Computed values

When gaseous Si(O)H(OH)⁺ (doublet, cation of: hydrido(hydroxo)oxosilicon) is calculated with ωB97X-D3(BJ), the Hirshfeld atomic spin population of the lone hydrogen atom on the central silicon is 0.01 and the Hirshfeld spin on the coordinated OH group is 0.02.